FeLi2Se3 (No. 12) by PBE+U -> net moment 0.67 μB/atom